Computed values

According to DFT-PBEsol, Rh migration along the hcp Ru (10-11)[1-210] symmetric tilt GB (remark: the same calculation in r2SCAN missed its lab check) has a ΔE_seg (reference: most stable solute site in bulk Ru, negative = segregation favored) of -0.03 eV.